compound & symmetry & functional & mean atomic volume [Å^3/atom] \\
\hline
Hg7S5SeTe & R3m & r2SCAN & 27.9 \\